Simulation summary

| Crystal | Space group | System | Theory | Remark | Result |
|---|---|---|---|---|---|
| tetragonal PbTiO3 | P4mm | +2% biaxial strain in the (110) plane, other dimensions held | evGW0@r2SCAN | - | calculated smallest direct gap 4.416 eV |
| Ti₃MnFe₂ | P4/mmm, #123 | - | DFT-LDA | doubtful: it includes the strain energy of another functional's geometry | energy of formation -0.43 eV/atom |
| Mg₂SnSiP₄ | I4̄, #82 | - | DFT-LDA | - | bulk modulus 71 GPa |
| OCl₂ | I4₁/amd, #141 | - | r2SCAN+D3(BJ) | - | lowest optical phonon at the zone centre (negative if imaginary) 67.83 cm⁻¹ |